Task: estimate the HSE06 result for NaTiO2 (sodium titanium oxide) (C2/m).
Answer: calculated lowest direct bandgap 2.38 eV

Task: estimate the r2SCAN shifted to the HSE06 gap result for InSbS4 (Imma).
Answer: calculated blueshift of the absorption onset from the bandgap 0.95 eV, lowest photon energy with direct absorption coefficient α_dir ≥ 10 μm⁻¹ 3.45 eV, α at 589 nm (direct transitions only) 3.2 per μm and ideal PCE at 0.5 μm absorber thickness (direct transitions only) 12.7 %